Computed values

| Crystal | System | Functional | Remark | n-type barrier-height shift at the top interface compared with the unmodified one [eV] |
|---|---|---|---|---|
| shorted MIM capacitor with a wurtzite Al₀.₆₇Sc₀.₃₃N(0001) dielectric and Pt(111) electrodes | 8 cation planes thick, ordered alloy with zigzag chains of the rarer cation, fcc Pt strained to fit the film, abrupt single-domain model, with Ta in place of the metal of the electrode's first plane at its top interface, polarized away from the top interface | TASK on r2SCAN+rVV10 geometries | not checked against measurements; an electrode reconstructed | -1.25 |